DFT-PBEsol predicts that AlInP2 (space group Pmn21) has a volume of 22.7 Å³ per atom.